DFT results

AlN(0001), with OH on three in four of the top Al atoms and H2O on the rest by r2SCAN+rVV10 (remark: the slab has an unscreened polarization field; this level lies at the slab's back; the surface is metastable, as it has a lower form; a thin slab's edges, which may be those of its other face) -> absolute CBM position (vacuum level at 0) -3.39 eV